Simulation summary

SevenNet-l3i5 (machine-learned potential) run on GaY2N3 (P3m1, no. 156) finished: C44 = 39.07 GPa, Poisson's ratio from the Hill-averaged bulk and shear moduli = 0.420, vL (polycrystal) = 5.303 km/s, polycrystalline shear wave velocity = 1.966 km/s, Debye temperature from elastic constants = 262.3 K